crystal, symmetry, system, functional, remark, result, measured
copper(II) tantalate (CuTa2O6), P-1, "Hf substituting for Ta (HfTa), 1 in 8", DFT (r2SCAN), not the ground state, a 3.875 Å; lattice parameter b 5.170 Å; length of lattice vector c 6.407 Å; average nearest-neighbor distance at the 6-coordinate dopant site 2.091 Å; ΔV/V (per-atom volumes) -0.187 %, -
MgPd4Sn2, R-3m, "Cu substituting for Pd (5-fold site), 1 in 16", DFT (r2SCAN), -, a 4.456 Å; length of lattice vector c 21.87 Å; average nearest-neighbor distance at the 5-coordinate dopant site 2.688 Å; ΔV/V (per-atom volumes) -0.299 %, -
Zr4RuRh, P4/mmm, -, DFT (r2SCAN), -, a 3.296 Å; length of lattice vector c 10.57 Å, -
2H-TaSe2, P63/mmc, "Pb substituting for Ta, 12.5% Pb", r2SCAN+D3(BJ), -, a 3.513 Å; length of lattice vector c 13.01 Å; average nearest-neighbor distance at the 6-coordinate dopant site 2.820 Å; ΔV/V (per-atom volumes) 4.101 %, -
chalcopyrite silver gallium telluride, -, "Sc substituting for Ag (ScAg), 1 in 8", DFT (r2SCAN), -, a 6.379 Å; length of lattice vector c 12.32 Å; average nearest-neighbor distance at the 4-coordinate dopant site 2.806 Å; ΔV/V (per-atom volumes) 2.205 %, -
Nb5Se4, I4/m, "Si substituting for Nb (SiNb) (7-fold site), 1 in 15", DFT (r2SCAN), -, a 9.935 Å; length of lattice vector c 3.478 Å; average nearest-neighbor distance at the 7-coordinate dopant site 2.741 Å; ΔV/V (per-atom volumes) 0.657 %, -
CuRhSe4, P2/m, "Mn substituting for Cu (MnCu), 1 in 4", DFT (r2SCAN), -, a 5.026 Å; lattice parameter b 3.664 Å; length of lattice vector c 6.648 Å; average nearest-neighbor distance at the 4-coordinate dopant site 2.479 Å; ΔV/V (per-atom volumes) -1.347 %, -
Ga3AlSe2S2, Cm, -, rev-vdW-DF2, -, a 6.387 Å; lattice parameter b 3.689 Å; length of lattice vector c 15.84 Å; ρ 4.078 g cm⁻³; mean nearest-neighbour distance 2.411 Å; average nearest-neighbor distance around Al (CN = 4) 2.386 Å, -
Y4HfN5, I4/m, "P substituting for N (next to 2 Hf and 4 Y), 1 in 15", DFT (r2SCAN), -, a 7.698 Å; length of lattice vector c 4.856 Å; average nearest-neighbor distance at the 6-coordinate dopant site 2.570 Å; ΔV/V (per-atom volumes) 3.634 %, -
B20 iron monosilicide, -, "Ti substituting for Fe (TiFe), 1 in 16", DFT-PBEsol, -, a 4.435 Å; average nearest-neighbor distance at the 13-coordinate dopant site 2.579 Å; ΔV/V (per-atom volumes) 2.170 %, -
CrPt2V, P4/mmm, -, DFT-PBEsol, doubtful, a 2.666 Å; length of lattice vector c 3.831 Å; ρ 15.03 g cm⁻³; mean nearest-neighbour distance 2.666 Å; average nearest-neighbor distance around V (CN = 12) 2.680 Å; average nearest-neighbor distance around Cr (CN = 12) 2.680 Å, -
ordered Hf2Se0.5S0.5, P-6m2, -, DFT (r2SCAN), -, a 3.409 Å; length of lattice vector c 11.99 Å, -
CaPt2, P63/mmc, -, DFT (r2SCAN), -, a 5.398 Å; length of lattice vector c 8.909 Å; ρ 12.71 g cm⁻³; mean nearest-neighbour distance 2.841 Å; smallest interatomic separation 2.664 Å, -
AlAs3Ga2InSb, Pmm2, -, hybrid DFT (HSE06), -, a 4.163 Å; lattice parameter b 4.163 Å; length of lattice vector c 11.83 Å; ρ 5.082 g cm⁻³; mean nearest-neighbour distance 2.521 Å; average nearest-neighbor distance around Al (CN = 4) 2.557 Å, -
La2MoO6, I41/acd, "Pb substituting for Mo (PbMo), 1 in 4", DFT-PBEsol, -, a 5.719 Å; length of lattice vector c 32.31 Å; average nearest-neighbor distance at the 4-coordinate dopant site 2.087 Å; ΔV/V (per-atom volumes) 0.626 %, -
C3GaNSi3, Pm, "In substituting for Ga (InGa), 1 in 4", DFT (r2SCAN), -, a 5.106 Å; lattice parameter b 3.107 Å; length of lattice vector c 5.405 Å; average nearest-neighbor distance at the 4-coordinate dopant site 2.141 Å; ΔV/V (per-atom volumes) 1.917 %, -
Co4TaW, P63mc, -, DFT (r2SCAN), -, a 4.671 Å; length of lattice vector c 7.630 Å; ρ 13.83 g cm⁻³; mean nearest-neighbour distance 2.454 Å; smallest interatomic separation 2.319 Å, -
AlGaIn4Sb6, P3m1, -, DFT (r2SCAN), -, a 4.543 Å; length of lattice vector c 22.26 Å, -
CrCu3Pd3, P63/m, -, DFT-PBEsol, not the ground state, a 6.952 Å; length of lattice vector c 4.398 Å; ρ 10.14 g cm⁻³; mean nearest-neighbour distance 2.542 Å; smallest interatomic separation 2.534 Å, -
CsAgPSe3, P21/c, "Sb substituting for P, 1 in 4", DFT (r2SCAN), -, a 6.894 Å; lattice parameter b 12.82 Å; length of lattice vector c 10.47 Å; average nearest-neighbor distance at the 4-coordinate dopant site 2.507 Å; ΔV/V (per-atom volumes) 3.103 %, -
orthorhombic perovskite lanthanum gallate, -, "Ge substituting for O (GeO) (site 1 of 2), 1 in 24", hybrid DFT (HSE06), -, a 6.251 Å; lattice parameter b 7.521 Å; length of lattice vector c 5.761 Å; average nearest-neighbor distance at the 2-coordinate dopant site 2.157 Å; ΔV/V (per-atom volumes) 12.95 %, -
Co6Fe2NiY3, C2/m, -, DFT (r2SCAN), -, a 8.771 Å; lattice parameter b 5.064 Å; length of lattice vector c 8.539 Å, -
ullmannite-type IrSbSe, -, -, hybrid DFT (HSE06), -, a 6.189 Å; ρ 11.01 g cm⁻³; mean nearest-neighbour distance 2.564 Å; smallest interatomic separation 2.547 Å, "a = 6.184 Å (pyrite type, 298 K, ordered), density = 11.04 g/cm³ (pyrite type, 298 K, ordered, X-ray density)"
Al3Ga2In2N7, R3m, "Sn substituting for Ga (SnGa) (site 1 of 2), 1 in 6", DFT (r2SCAN), -, a 3.255 Å; length of lattice vector c 56.60 Å; average nearest-neighbor distance at the 4-coordinate dopant site 2.090 Å; ΔV/V (per-atom volumes) 2.141 %, -
3R-indium monoselenide, -, "Ta substituting for Se (TaSe) (site 2 of 2), 1 in 14", r2SCAN+D3(BJ), -, a 4.064 Å; length of lattice vector c 24.28 Å; average nearest-neighbor distance at the 3-coordinate dopant site 2.600 Å; ΔV/V (per-atom volumes) -2.365 %, -
HfMo3V8, P3m1, "Ta substituting for vanadium (Ta_V) (site 4 of 4), 1 in 24", DFT (r2SCAN), -, a 5.030 Å; length of lattice vector c 8.079 Å; average nearest-neighbor distance at the 12-coordinate dopant site 2.762 Å; ΔV/V (per-atom volumes) 1.098 %, -
rhombohedral germanium telluride, -, "vanadium substituting for Ge, 1 in 16", DFT (r2SCAN), -, a 4.178 Å; length of lattice vector c 11.02 Å; average nearest-neighbor distance at the 6-coordinate dopant site 2.939 Å; ΔV/V (per-atom volumes) -1.136 %, -
CuSc4Te, P21/m, "I substituting for Te (ITe), 1 in 4", DFT (r2SCAN), -, a 5.797 Å; lattice parameter b 6.049 Å; length of lattice vector c 8.051 Å; average nearest-neighbor distance at the 9-coordinate dopant site 3.124 Å; ΔV/V (per-atom volumes) 0.805 %, -
Be3CdS7Zn3, R3m, -, DFT (r2SCAN), -, a 3.689 Å; length of lattice vector c 64.43 Å, -
Cu2CdSnS2Se2, C2, "Ga substituting for Sn, 1 in 4", DFT (r2SCAN), -, a 12.48 Å; lattice parameter b 5.666 Å; length of lattice vector c 5.679 Å; average nearest-neighbor distance at the 4-coordinate dopant site 2.365 Å; ΔV/V (per-atom volumes) -1.670 %, -
Co3Cu5Ni2, P3m1, "Pd substituting for Cu (PdCu) (site 2 of 5), 20% Pd", DFT-PBEsol, -, a 2.524 Å; length of lattice vector c 20.45 Å; average nearest-neighbor distance at the 12-coordinate dopant site 2.589 Å; ΔV/V (per-atom volumes) 4.028 %, -
Fe4Ge2Sc3Si2, Immm, -, DFT-PBEsol, not the ground state, a 3.823 Å; lattice parameter b 6.569 Å; length of lattice vector c 12.64 Å, -